PET-OMAD-S (machine-learned potential) gives GaAlN2 [R3m] a B_0 of 142 GPa. MACE-MPA-0 (machine-learned potential) gives HfSnGe₂O₈ [Cm] a B_0 of 153 GPa. GGA-PBE predicts that PbSiGe₂ [R3m] has a B_0 of 48 GPa. MACE-MPA-0+D3(BJ) (machine-learned potential) predicts that MgZn5O6 [Cm] has a B_0 of 139 GPa. MACE-MPA-0 (machine-learned potential) predicts that Bi2O2Te [I4/mmm] (on the lattice of Bi2O2Se) has a B_0 of 116 GPa. PET-OMat-S (machine-learned potential) predicts that HfTiAl₃C₄ [P6̄m2] has a B_0 of 188 GPa. PET-OMAD-S (machine-learned potential) gives LaPtZnGa [R3m] a B_0 of 88 GPa. GGA-PBEsol gives CoPd₃ [Pm3̄m] a B_0 of 205 GPa.